First-principles data

| Crystal | Symmetry | System | Method | Result |
|---|---|---|---|---|
| TaNb2CN2 | Immm | (001) surface, 14.0 Å film | DFT-PBEsol | work function Φ 3.43 eV |
| cubic nickel silicide (NiSi2) | Fm-3m, No. 225 | - | rSCAN | average DOS within approximately ±0.4 eV of the Fermi level 0.273 states/eV per atom |
| trigonal titanium tin sulfide (TiSnS4) | P-3m1, No. 164 | - | rSCAN | calculated largest Eg near the Fermi energy 0.494 eV; calculated energy separation between the highest filled and lowest empty states 0.494 eV |
| monoclinic sodium indium cobalt oxide (Na3In2CoO6) | C2/m, No. 12 | (010) slab, 4.7-Å-thick slab | DFT-r2SCAN | average nearest-neighbor distance 2.069 Å; extent of the slab's atomic coordinates along the surface normal 3.125 Å; minimum nearest-neighbour distance 1.976 Å |